Calculated properties

According to B3LYP-D4/C-PCM, the first transition state of Si-O bond breaking in the aqueous etching of SiO2 by HF (modeled with the Si(OH)2F-OSi(OH)3 cluster) (no further explicit waters, etchant at 1 mol/L, associative path; at this point: Si-F forms and H transfer) has a length of the Si–O bond to the leaving group of 1.595 Å, a magnitude of the imaginary wavenumber of 288 cm-1, a forming Si–F bond distance of 2.324 Å and a ∠(incoming group···central atom–leaving group) of 87 °.
According to binary-encounter-Bethe (BEB) theory on G0W0 levels//ωB97X-D3(BJ), gaseous MoH (name: molybdenum monohydride) (remark: not checked against measurements) has a peak total electron-impact ionisation cross-section of 7.72 Å² and an E(σ_max) for electron-impact ionization of 57 eV.
At the DFT-LDA level, antipolar orthorhombic Pbca HfO2 with a scandium cation fraction of 12.5% and a compensating oxygen-vacancy concentration of 3.12% of O sites (in-plane lattice fixed to the polar phase's (001) plane at 0% biaxial strain, most stable orientation of this phase, one Hf28Sc4O62 special quasirandom structure) (remark: not checked against measurements) shows a minimum pseudocubic lattice parameter of 4.986 Å, a second-longest pseudocubic lattice parameter of 5.009 Å and a longest pseudocubic axis of 5.154 Å.
At the r2SCAN+rVV10 level, the band of the umbrella of SiH3 bonded to Ge (one mode per cell) at the reacting site before the step SiH3* → SiH* + H2(g) (at two bonded surface atoms (Ge-SiH3 and Ge-H)) on otherwise H-covered Ge(110) (1.4 nm² cell) (remark: not checked against measurements) shows an infrared intensity I⊥ (per cell, field perpendicular to the surface plane) of 100 km/mol.
At the r2SCAN+rVV10 level, a C atom (in C5H16NSi, which has no bond to the surface; bonded to 3 H and N; C-N 1.49 Å) of reacted SiMe3(NMe2) (turned into C5H16NSi (with H from the slab, with no bond to the surface)) on amorphous Ta2O5 with 4.7 OH per nm² (coverage 0.79 per nm²) (remark: one small patch, and a learned potential made the glass; the surface is metastable, as it has a lower form; other products may be lower) shows a d(C–H) of 1.09 Å and a vertical distance above the highest heavy atom of the adsorbate-free surface of -0.5 Å.
At the r2SCAN on HSE06 geometries level, Al on Hf's site next to Y on Hf's site in HfO2 in Pca21 (charge -1, spin 1/2, about C1 symmetry, nucleus: O with 1 Al at 1.99 Å, 2 Hf at 2.06 to 2.19 Å and 1 O at 2.28 Å, 2.28 Å from the atom with the most spin) (remark: this charge is never the stable one; the electron may be partly the host's own) shows a ¹⁷O nuclear quadrupole coupling e²Qq/h of -3.53 MHz and a spin-up minus spin-down electron count in the atom's Voronoi cell of 0.281 electrons.
At the RPBE//rev-vdW-DF2 level, the reaction AlH2(acac)* → AlH(acac)* + H* on Al-terminated NiAl(100) (acac: acetylacetonate) (remark: a bond is so stretched that an adsorbate may be little more than its pieces) shows an ETS − EIS, with the adsorbed reactant as initial state of 0.33 eV.
At the PBE0-D3(BJ)/SMD//B3LYP-D4 with 12 explicit outer waters level, the complexation of aqueous Sn(C2H4NO2)(OH)3(H2O) by C2H5NO2 to form Sn(C2H4NO2)2(OH)2 plus 2 H2O (ligand, in any protonation state: glycinate) (remark: not checked against measurements, and ωB97M-V/SMD's mean absolute error on binding constants is 2.5 log units) shows a decimal logarithm of the equilibrium constant K at 25 °C of 0.5.
According to r2SCAN+rVV10, the reaction Al(OiPr)2* + F* → Al vacancy + AlF(OiPr)2(g) at a top Al atom (originally bonded to 3 F and 3 O) on fluorinated α-Al2O3(0001), with 10.2 F per nm² (in a rebuilt form of the surface, 1.37 nm² cell) (remark: not checked against measurements; the surface has many rebuilt forms, and lower ones may exist) has an energy required for desorption of the etch product of 6.90 eV.
At the rev-vdW-DF2 level, atomic Br coadsorbed with a pre-existing Ta adlayer (17.9 atoms nm⁻²) on Al-terminated Al3Ta(110) (periodic surface cell of 1.4 square nanometres) shows a net Bader charge of the adsorbate of -0.65 e, an adsorption-induced work function change of 0.00 eV and a maximum harmonic vibrational wavenumber of the adsorbate of 147 cm-1.
At the PBEsol (partly with r2SCAN force constants) + T-matrix and Boltzmann transport level, a substitutional cobalt impurity at the gallium site in GaSb (defect charge -1, spin moment 3 μB, concentration 1·10²⁰ cm⁻³, neglecting scattering by free electrons and holes) (remark: the same calculation in r2SCAN missed its lab check on dopants that give free carriers; the defect's scattering is probably a little low; leaves out scattering by the defect's spin or reorientation; the host's gap nearly or wholly closes in this functional) shows a mean phonon-defect scattering rate at 0.5 THz (force-constant perturbation only) of 0.048 ns⁻¹, a mean phonon-defect scattering rate at 1 THz (force-constant perturbation only) of 1.2 ns⁻¹, a mean phonon-defect scattering rate at 1.5 THz (force-constant perturbation only) of 15 ns⁻¹, a mean phonon-defect scattering rate at 2 THz (force-constant perturbation only) of 17 ns⁻¹ and a mean phonon-defect scattering rate at 3 THz (force-constant perturbation only) of 2.2 ns⁻¹.
According to HSE06 on r2SCAN geometries, the recoil ejection of H2O from the surface of rearranged form of amorphous SiO2 with OH, then modified (added HCl: 1.4 per nm²) (kick along the outward normal to the group H2O as a whole, which has no covalent bonds to the surface and whose O lies 2.30 Å below the highest atom, 1.45 nm² cell at 0 K) (remark: not checked against measurements; a learned potential made the glass) has an energy cost of removing a neutral H2O group with both fragment and surface held rigid of 0.83 eV.